Q: What does DD-r²SCAN give for the P$_\text{N}$ defect in aluminium nitride (AlN) (net spin 1 μB at charge +3 and 0 μB at charge +2) (remark: the same atoms are lower as another defect)?
A: The transition level above valence band (+3/+2) is 0.75 eV and the transition level below conduction band (+3/+2) is 5.90 eV.

Task: estimate the DFT-r2SCAN result for the S$_\text{C}$–S$_\text{C}$ center in cubic diamond (carbon) (in its lowest form at each charge).
Answer: transition level above valence band (+1/0) 2.60 eV, pressure coefficient of the transition level's height above the valence band (+1/0) 1 meV/GPa and pressure coefficient of the transition level's depth below the conduction band (+1/0) 4 meV/GPa

Task: estimate the HSE06 on r²SCAN geometries result for an extra La atom in densified amorphous SiO2 (mean over cells' lowest sites) (remark: not checked against measurements; the glass is a bond-switching model; charge or spin leaves the guest in some cells).
Answer: transition level above valence band (+1/0) 6.03 eV

Task: estimate the HISS result for interstitial N in α-Al2O3 (R-3c) (net spin 2 μB at charge +1 and 1 μB at charge 0) (remark: the same atoms are lower as another defect; this method missed its lab check).
Answer: transition level above valence band (+1/0) 2.97 eV and transition level below conduction band (+1/0) 6.47 eV

Task: estimate the DFT-r2SCAN result for the W$_\text{In}$–O$_\text{i}$ center in indium gallium zinc oxide (InGaZnO$_4$) (P2/m) (with its cations ordered, on the In site with 6 O neighbours at a mean 2.19 Å, net spin 1 μB at charge +2 and 0 μB at charge +1, in a metastable form at charge +2) (remark: one charge is never the lowest (negative U); one charge would lose its carrier to a band; this method missed its lab check).
Answer: transition level above valence band (+2/+1) -0.35 eV and transition level below conduction band (+2/+1) 2.14 eV

Task: estimate the DFT-HSE06 result for the Ir$_\text{Al}$ defect in ordered Sc$_{0.125}$Al$_{0.875}$N (Cm) (an ordered alloy, on the 2a site with 4 N neighbours at a mean 1.91 Å) (remark: spin-orbit coupling matters here, and is left out; less sure for a partly filled d or f shell; the host's gap may be too narrow).
Answer: transition level above valence band (+2/+1) 1.55 eV, transition level below conduction band (+2/+1) 3.79 eV, transition level above valence band (+1/0) 2.38 eV, transition level below conduction band (+1/0) 2.97 eV, transition level above valence band (0/-1) 3.22 eV and transition level below conduction band (0/-1) 2.12 eV

Q: What does DFT-HSE06 give for the Pt$_\text{Si}$ defect in zircon (ZrSiO$_4$) (remark: spin-orbit coupling matters here, and is left out; less sure for a partly filled d or f shell; the host's gap may be too narrow)?
A: The transition level above valence band (+2/+1) is 0.66 eV, the transition level below conduction band (+2/+1) is 5.80 eV, the transition level above valence band (+1/0) is 1.54 eV, the transition level below conduction band (+1/0) is 4.91 eV, the transition level above valence band (0/-1) is 3.09 eV and the transition level below conduction band (0/-1) is 3.36 eV.

Task: estimate the DFT-HSE06 result for the Be$_\text{Ga}$–V$_\text{Ga}$ center in gallium monoarsenide (GaAs) (net spin 3 μB at charge -1 and 2 μB at charge -2, in a metastable form at charge -1) (remark: the spin is unsure; the pair isn't bound at some charges).
Answer: transition level above valence band (-1/-2) 0.36 eV and transition level below conduction band (-1/-2) 0.99 eV

Task: estimate the HSE06 on r²SCAN geometries result for an added yttrium atom in amorphous silicon oxycarbide with 9% C and no H (mean over cells' lowest sites) (remark: not checked against measurements; the glass is a bond-switching model).
Answer: transition level above valence band (+1/0) 4.36 eV

Q: What does r²SCAN with HSE06 band edges give for interstitial Fe in HfSiO4 (I41/amd) (remark: a lower state may be missing; less sure for a partly filled d or f shell; an unsure finite-size correction; the host's gap may be too narrow)?
A: The transition level above valence band (+3/+2) is 1.72 eV and the transition level below conduction band (+3/+2) is 5.52 eV.

Q: What does r²SCAN+rVV10 with HSE06 band edges + a hydrogenic model with r²SCAN's band mass give for the Er$_\text{Zn}$ defect in ordered Mg$_{0.5}$Zn$_{0.5}$Se (P$\bar{4}$m2) (an ordered alloy) (remark: the host's gap may be too narrow; this method missed its lab check; 4f levels left out)?
A: The transition level above valence band (+1/0) is 2.90 eV and the transition level below conduction band (+1/0) is 0.04 eV.

Task: estimate the r²SCAN with HSE06 band edges result for the Ba$_\text{Hf}$ defect in ordered Hf$_{0.5}$Zr$_{0.5}$O$_2$ (Cmmm) (remark: the carriers may be the host's own; a charge may not be stable; the host's gap may be too narrow; the carriers probably lie mostly on the host's atoms).
Answer: transition level above valence band (+2/+1) 0.36 eV and transition level below conduction band (+2/+1) 4.94 eV

Q: What does DFT-HSE06 give for Co on Mg's site in MgO (Fm-3m) (net spin 2 μB at charge +1 and 3 μB at charge 0, in a metastable form at charge +1) (remark: a lower electronic state was found)?
A: The transition level above valence band (+1/0) is 1.40 eV and the transition level below conduction band (+1/0) is 5.14 eV.

Task: estimate the DFT-r2SCAN result for interstitial Ir in amorphous Nb$_2$O$_5$ (mean over cells' lowest sites) (remark: not checked against measurements; a learned potential made the glass).
Answer: transition level above valence band (+3/+1) 2.01 eV

Q: What does G₀W₀@r²SCAN + r²SCAN relaxation energies give for the W$_\text{i}$ defect in ordered Ga$_{0.75}$Al$_{0.25}$P (P$\bar{4}$3m) (an ordered alloy) (remark: a lower state may be missing; spin-orbit coupling matters here, and is left out; less sure for a partly filled d or f shell; not converged with the cell's size; not checked against measurements)?
A: The transition level above valence band (+1/0) is 1.21 eV.

Task: estimate the r²SCAN+rVV10 on r²SCAN geometries result for one additional Ir atom in an amorphous SiO$_2$ network carrying one OH group per six Si atoms (mean over cells' lowest sites) (remark: not checked against measurements; the glass is a bond-switching model).
Answer: transition level above valence band (+2/+1) 0.96 eV, transition level above valence band (+1/0) 2.42 eV and transition level above valence band (0/-1) 3.88 eV

Q: What does DFT-r2SCAN give for the Bi$_\text{Ti}$ defect in anatase titanium(IV) oxide (I4$_1$/amd) (net spin 1 μB at charge 0 and 0 μB at charge -1) (remark: one charge is never the lowest (negative U); this method missed its lab check)?
A: The transition level above valence band (0/-1) is 1.69 eV and the transition level below conduction band (0/-1) is 0.84 eV.

Task: estimate the r²SCAN with HSE06 band edges result for S on O's site in MgAl2O4 spinel (Fd-3m) (remark: the host's gap may be too narrow).
Answer: transition level above valence band (+2/+1) 1.36 eV, transition level below conduction band (+2/+1) 5.82 eV, transition level above valence band (+1/0) 1.74 eV and transition level below conduction band (+1/0) 5.44 eV

Q: What does DD-RSH-CAM give for the W$_\text{i}$ defect in ordered Mg$_{0.75}$Cd$_{0.25}$Te (P$\bar{4}$3m) (an ordered alloy) (remark: a lower state may be missing; spin-orbit coupling matters here, and is left out; less sure for a partly filled d or f shell; a charge may not be stable; this method missed its lab check)?
A: The transition level above valence band (+2/+1) is 1.85 eV, the transition level below conduction band (+2/+1) is 1.50 eV, the transition level above valence band (+1/0) is 2.06 eV and the transition level below conduction band (+1/0) is 1.30 eV.

Q: What does DFT-r2SCAN give for Ga on Si's site next to Pt on Si's site in diamond cubic Si (Fd-3m) (in its lowest form at each charge)?
A: The transition level above valence band (+1/0) is 0.31 eV, the pressure coefficient of the transition level's height above the valence band (+1/0) is 1 meV/GPa and the pressure coefficient of the transition level's depth below the conduction band (+1/0) is -18 meV/GPa.

Q: What does DFT-HSE06 give for the P$_\text{i}$ defect in ordered Mg$_{0.5}$Zn$_{0.5}$O (Pmc2$_1$) (an ordered alloy) (remark: a lower state may be missing; a charge may not be stable; the host's gap may be too narrow; this method missed its lab check)?
A: The transition level above valence band (0/-1) is 3.80 eV and the transition level below conduction band (0/-1) is 0.07 eV.

Q: What does DFT-HSE06 give for single Pt adatom on a freestanding 1T-HfSe$_2$ monolayer (remark: depends on the cell's size; such values missed their lab check)?
A: The transition level above valence band (-1/-2) is 1.72 eV, the transition level below conduction band (-1/-2) is -0.36 eV and the transition level relative to the vacuum level (-1/-2) is -4.42 eV.

Q: What does HISS give for the Br$_\text{O}$ defect in c-indium sesquioxide (net spin 1 μB at charge +2 and 0 μB at charge +1) (remark: the host itself traps this carrier about as well; this method missed its lab check)?
A: The transition level above valence band (+2/+1) is 0.79 eV and the transition level below conduction band (+2/+1) is 2.76 eV.

Q: What does DFT-HSE06 give for a vanadium dopant on a Si site paired with the H interstitial in 4H-carborundum (on the quasi-cubic site of Si, net spin 1 μB at charge -1 and 2 μB at charge -2)?
A: The transition level above valence band (-1/-2) is 2.49 eV and the transition level below conduction band (-1/-2) is 0.65 eV.

Q: What does G₀W₀@r²SCAN + r²SCAN relaxation energies give for the H$_\text{N}$ defect in silicon carbodiimide nitride (Si$_2$CN$_4$) (Aea2) (on the 8b site with 1 C neighbours at a mean 1.21 Å) (remark: an unsure finite-size correction; the carriers may be the host's own; a charge may not be stable; the host's gap may be too narrow; not converged with the cell's size; not checked against measurements)?
A: The transition level above valence band (-2/-3) is 6.17 eV.

Q: What does DD-r²SCAN give for the Ag$_\text{Zr}$ defect in monoclinic zirconium oxide (net spin 0 μB at charge -1 and 1 μB at charge -2)?
A: The transition level above valence band (-1/-2) is 2.31 eV and the transition level below conduction band (-1/-2) is 3.70 eV.

Task: estimate the DD-RSH-CAM result for the Ba$_\text{Al}$ defect in ordered AlSb$_{0.75}$As$_{0.25}$ (P$\bar{4}$3m) (an ordered alloy) (remark: not converged with the cell's size; spin-orbit coupling matters here, and is left out; a charge may not be stable; this method missed its lab check).
Answer: transition level above valence band (+1/0) 0.09 eV and transition level below conduction band (+1/0) 1.38 eV

Task: estimate the DFT-HSE06 result for the Fe$_\text{i}$ defect in cadmoselite (cadmium(II) selenide) (remark: a lower state may be missing; spin-orbit coupling matters here, and is left out; less sure for a partly filled d or f shell; this method missed its lab check).
Answer: transition level above valence band (+2/+1) 1.20 eV and transition level below conduction band (+2/+1) 0.38 eV

Task: estimate the HISS result for the Cu$_\text{Y}$ defect in cubic yttrium(III) oxide (Ia$\bar{3}$) (on the Y site with 6 O neighbours at a mean 2.28 Å, net spin 2 μB at charge 0 and 1 μB at charge -1, in a metastable form at charge -1) (remark: this method missed its lab check).
Answer: transition level above valence band (0/-1) 1.76 eV and transition level below conduction band (0/-1) 4.66 eV

Task: estimate the r²SCAN+rVV10 with HSE06 band edges result for the Ba$_\text{Ga}$ defect in gallium(III) antimonide (GaSb) (remark: an unsure finite-size correction; not converged with the cell's size; spin-orbit coupling matters here, and is left out; a charge may not be stable; this method missed its lab check).
Answer: transition level above valence band (+1/0) 0.18 eV, transition level below conduction band (+1/0) 0.69 eV, transition level above valence band (0/-1) 0.38 eV and transition level below conduction band (0/-1) 0.50 eV

Q: What does DD-r²SCAN give for the N$_\text{Ge}$–V$_\text{Ge}$ center in germanium (Ge) (in its lowest form at each charge) (remark: the spin is unsure)?
A: The transition level above valence band (0/-1) is 0.12 eV, the pressure coefficient of the transition level's height above the valence band (0/-1) is 0 meV/GPa and the pressure coefficient of the transition level's depth below the conduction band (0/-1) is 48 meV/GPa.

Q: What does HISS give for the Au$_\text{Sn}$ defect in cassiterite (tin(IV) oxide) (net spin 0 μB at charge +1 and 1 μB at charge 0) (remark: this method missed its lab check)?
A: The transition level above valence band (+1/0) is 2.34 eV and the transition level below conduction band (+1/0) is 1.71 eV.